{"formula": "clean m-ZrO2(-111)", "case": "surface Zr atom (bonded to 6 O, and to Cl of the adsorbate; 0.8 Å below the adsorbate-free surface's top heavy atom; one of 3 alike) beside the adsorbed product of the step SiCl3* → SiCl2* + Cl* (earlier: Si2Cl6 dissociates at its bond to SiCl3; SiCl3 = trichlorosilyl), adsorption density 0.75 nm⁻²", "xc": "r2SCAN ΔSCF on r2SCAN+rVV10 geometries", "remark": "its lab check passed, but had no case like this; the product may have lower forms; less sure for a transition metal in a compound", "binding energy offset of the zirconium 3d5/2 photoemission peak from the substrate's own peak [eV]": -0.12, "Zr 3d5/2 core-level shift excluding final-state screening, relative to the same line of the substrate [eV]": -0.17, "Zr 3d5/2 core-level shift from the substrate line (final-state part only) [eV]": 0.05}